First-principles data

formula  case  theory  remark  E_TS − E_IS, with the reactants adsorbed separately as the initial state [eV]
the reaction MoO2Br2* + AlH3* → AlH3Br* + MoO2Br* on Mo(110)  -  r2SCAN+rVV10//rev-vdW-DF2  the same calculation in rev-vdW-DF2 missed its lab check; the path may rise further; only an estimate, as no saddle converged  0.83
reaction Ru(tmm)(CO)3* + O* → Ru(CO)3* + CH2C(CH2)CH2O* on Ru(10-15)  tmm: trimethylenemethane  rev-vdW-DF2  this method missed its lab check; the saddle is only one stage's, and another may be higher; a much lower path may exist; DFT didn't follow the whole path  2.89